Simulation summary

When GaAlSeS [P3m1, trigonal] is calculated with r²SCAN+D3(BJ), the lattice constant a is 3.670 Å and the lattice constant c is 7.943 Å.
When HfTiSe4 [Pc, monoclinic] is calculated with r²SCAN, the formation energy is -1.20 eV per atom.
We ran r²SCAN on Ta4AlRh11 [I4/mmm, tetragonal] and found that its lattice constant a is 7.837 Å and its lattice constant c is 7.548 Å.
We ran revTPSS on B82-Zr2Al [P63/mmc] and found that its volume is 20.2 Å³ per atom.